DFT results

| formula | system | method | remark | result |
|---|---|---|---|---|
| 6-cation-layer brookite TiO₂(100) slab in vacuum | 1 adsorbed HCl per face per 28 Å² surface unit cell, indices based on a 9.2 × 5.4 × 5.1 Å unit cell | r2SCAN on r2SCAN+rVV10 geometries | not checked against measurements | surface energy (mean of both faces, relative to the crystal and free HCl at 0 K) 0.45 J/m²; energy change from the bare film (per HCl taken up, negative if favorable) -1.230 eV |
| freestanding ZnO thin film with (101̄0) orientation and 6 cation layers derived from the wurtzite structure (P63mc) | pristine surfaces, ε_biaxial = +2% | r2SCAN+rVV10 | not checked against measurements | surface energy (mean of both faces, relative to the equally strained crystal) 1.19 J/m²; energy relative to the bulk wurtzite (P63mc) phase without strain 227.7 meV per cation; energy of the equally strained crystal that it was cut from relative to the bulk wurtzite (P63mc) phase without strain 11.2 meV per cation; magnitude of the difference between its faces' vacuum levels 0.01 eV |